Q: What does r2SCAN+rVV10 give for C20H26O16Zn2 (P-1, no. 2)?
A: The bulk/shear modulus ratio is 2.77, the longitudinal sound velocity is 4.78 km/s, the transverse speed of sound is 2.36 km/s, the average elastic wave velocity vm is 2.65 km/s, the Debye temp. is 382 K and the κL,min is 1.2 W/mK.

Task: estimate the r2SCAN result for FrRb5Zn2O5 (Cm, no. 8).
Answer: 4p orbital population per Rb atom (occupied states) 6.0, rubidium 4p band centre (filled states only, valence band top at zero) -10.66 eV, 3d orbital population per Zn atom (occupied states) 9.9, zinc 3d band centre (filled states only, valence band top at zero) -5.09 eV, 2p orbital population per O atom (occupied states) 5.4 and oxygen 2p band centre (filled states only, valence band top at zero) -1.18 eV

Q: What does HSE06 give for SrLaCuTe2Se (Cmcm, no. 63)?
A: The calculated band gap Eg is 1.36 eV.

Q: What does r2SCAN give for Au4InSn5 (Immm, no. 71)?
A: The unscreened plasma energy of the conduction electrons is 5.26 eV, the lowest unscreened intraband plasma energy over electric-field directions is 4.74 eV, the lowest plasmon energy is 11.70 eV, the −ε′/ε″ (633 nm) is 1.1, the percentage of solar radiation absorbed by an opaque slab is 25 % and the luminous transmittance T_lum for a 10 nm thin film is 22 %.